{"formula": "Al3Cu4PtRu4", "sg": "No. 8", "case": "biaxially strained by -2% in the (001) plane", "xc": "DFT-PBE", "cell volume per atom [A^3/atom]": 13.3}
{"formula": "MoSTe", "sg": "No. 160", "case": "P = 4 GPa", "xc": "PET-OMAD-S+D3(BJ) (machine-learned potential)", "remark": "without LO-TO splitting", "highest Γ-point phonon frequency [cm-1]": 430}
{"formula": "N2NbZr", "sg": "No. 74", "xc": "DFT-r2SCAN", "heat of formation [eV per atom]": -1.57}
{"formula": "Ba2O6SbTa", "sg": "No. 123", "xc": "DFT-r2SCAN", "cell volume per atom [A^3/atom]": 15.1}